Computed values

crystal & system & theory & remark & TS Si···H distance (bond cleavage) [Å] & magnitude of the TS imaginary frequency with the slab atoms held fixed [1/cm] & net Bader charge on the adsorbate in the activated complex [e] & ZPE correction to the forward barrier [eV] \\
\hline
H loss from SiH$_3$N(CH$_3$)$_2$* to give SiH$_2$N(CH$_3$)$_2$* and H* on the Si-terminated (111) facet of NiSi$_2$ already carrying 8.7 Cl adatoms per nm² & 1.15 nm² cell & rev-vdW-DF2 & the surface itself rearranges; the layer rearranges into a higher form than its reference, and a lower one may exist & 2.15 & 853 & 0.03 & -0.04 \\
Si$_2$H$_6$(ads) → SiH$_3$SiH$_2$(ads) + H(ads) on iPr-dad-precovered (0.6 nm⁻²) Co/Si-terminated CoSi(100) & 1.56 nm² cell, iPr-dad: 1,4-diisopropyl-1,4-diazabutadiene & rev-vdW-DF2 & - & 2.87 & 125 & -0.44 & -0.10 \\